WC run on Ti3Te, (111) film, about 7 Å thick, with Sn for the outermost Ti finished: density of states within about 0.2 eV of the Fermi energy = 0.828 states/eV per atom
HISS run on Sc-Ir-Cu-Al compound Sc4IrCu2Al in R-3m, (10-10) slab, 5.3 Å thick film finished: density of states within about 0.2 eV of the Fermi energy = 0.619 states/eV per atom